Calculated properties

- MoNbS₂Se₂ (P-1, no. 2), neutral niobium monovacancy, 24 atoms per supercell: PBEsol (remark: doubtful: the average over energy may be far from the value at the Fermi level itself, and can even change the other way) D(E) averaged from about 0.4 eV below to about 0.4 eV above EF 0.442 states/eV per atom
- SnPtS3Te (P3m1): HSE06 D(E) averaged from about 0.4 eV below to about 0.4 eV above EF 0.281 states/eV per atom
- Mo₆Ti₂CN₃ (C2, no. 5), neutral molybdenum monovacancy (next to 3 N), 36 atoms per supercell: LDA D(E) averaged from about 0.4 eV below to about 0.4 eV above EF 0.536 states/eV per atom
- TaSnTiS₆ (Cm, no. 8), neutral sulfur monovacancy (next to 2 Sn and 1 Ti), 27 atoms per supercell: r2SCAN+D3(BJ) D(E) averaged from about 0.4 eV below to about 0.4 eV above EF 0.272 states/eV per atom